DFT results

Calculations on LaAuCo<sub>2</sub> (R3m) with SevenNet-0 (machine-learned potential) yield a bulk modulus of 91 GPa.
Calculations on Y<sub>3</sub>AgZn<sub>3</sub>Si<sub>2</sub> (P-62m) with GGA-PBEsol yield a bulk modulus of 94 GPa.
With HSE, we obtain for MgZnAl (I4mm) a bulk modulus of 60 GPa.
Calculations on Mg<sub>3</sub>Zn<sub>2</sub>Ag<sub>3</sub> (P-62m) with SevenNet-0 (machine-learned potential) yield a bulk modulus of 60 GPa.
With Stillinger-Weber (force field), we obtain for Hg5SSeTe3 (R3m) a bulk modulus of 48 GPa.
Calculations on Tl3TaTe4 (I-43m) with PET-OMat-S (machine-learned potential) yield a bulk modulus of 15 GPa.
Calculations on Cu3Rh4Ge2 (P-3m1) with GGA-PBEsol yield a bulk modulus of 216 GPa.
Calculations on SrBe2PAs (I4mm) with PET-OMAD-S (machine-learned potential) yield a bulk modulus of 73 GPa.
Calculations on TiVGe (I4/mmm) with HSEsol yield a bulk modulus of 179 GPa.
With MACE-MPA-0 (machine-learned potential), we obtain for MgIrPtZn (F-43m) a bulk modulus of 162 GPa.
Calculations on Ti<sub>2</sub>Ir<sub>2</sub>BiSb (P-4m2) with GGA-PBEsol yield a bulk modulus of 162 GPa.
Calculations on Cs<sub>4</sub>Ca<sub>4</sub>SbPAs<sub>2</sub> (I4mm) with GGA-PBEsol yield a bulk modulus of 21 GPa.
Calculations on TaSi2C3 (P3m1) with GGA-PBEsol yield a bulk modulus of 214 GPa.
With GGA-PBEsol, we obtain for CaYGaSi (Amm2) a bulk modulus of 65 GPa.
Calculations on CaPtFeSi2 (I-4m2) with GGA-PBEsol yield a bulk modulus of 134 GPa.
With GGA-PBEsol, we obtain for SrAsPN<sub>4</sub> (Cc) a bulk modulus of 99 GPa.
With MACE-MPA-0 (machine-learned potential), we obtain for Ta4Nb5 (P-3m1) a bulk modulus of 174 GPa.
With PET-OMat-S (machine-learned potential), we obtain for SrCa<sub>2</sub>Cu (P4mm) a bulk modulus of 20 GPa.
With PET-OMAD-S (machine-learned potential), we obtain for Ba<sub>2</sub>SrMg<sub>2</sub>Sb<sub>4</sub> (C2/m) a bulk modulus of 33 GPa.
Calculations on CaLa<sub>3</sub> (P-6m2) with GGA-PBEsol yield a bulk modulus of 25 GPa.
With PET-MAD-S 1.6 (machine-learned potential), we obtain for RbCdTlCl<sub>6</sub> (P312) a bulk modulus of 15 GPa.
Calculations on PbSn<sub>3</sub>Te<sub>4</sub> (Cmmm) with DFT-LDA yield a bulk modulus of 49 GPa.
With HSE, we obtain for LaMg2Cu2 (I4/mmm) a bulk modulus of 53 GPa.
Calculations on Cs<sub>2</sub>K<sub>2</sub>OBr<sub>2</sub> (I4/mmm) with SevenNet-l3i5 (machine-learned potential) yield a bulk modulus of 12 GPa.
With SevenNet-l3i5 (machine-learned potential), we obtain for Cd2Zn4SOTe4 (C2) a bulk modulus of 49 GPa.
Calculations on VMoIrAu (Pmmm) with GGA-PBEsol yield a bulk modulus of 275 GPa.
With PET-OMAD-S (machine-learned potential), we obtain for Cs<sub>2</sub>K<sub>2</sub>Cu<sub>3</sub>Ag (Pmm2) a bulk modulus of 11 GPa.
With HSE, we obtain for Au3AgCu2 (P4/mmm) a bulk modulus of 131 GPa.
With SevenNet-0 (machine-learned potential), we obtain for HfVSi<sub>2</sub>C<sub>4</sub> (P3m1) a bulk modulus of 209 GPa.
Calculations on In<sub>4</sub>AlAs<sub>2</sub>Sb<sub>3</sub> (Cm) with MACE-MPA-0+D3(BJ) (machine-learned potential) yield a bulk modulus of 50 GPa.
Calculations on CaBi<sub>2</sub>O<sub>6</sub> (P-31m) with PET-OMat-S (machine-learned potential) yield a bulk modulus of 79 GPa.
With SevenNet-0 (machine-learned potential), we obtain for Ta3Nb3Ir2 (Pmm2) a bulk modulus of 221 GPa.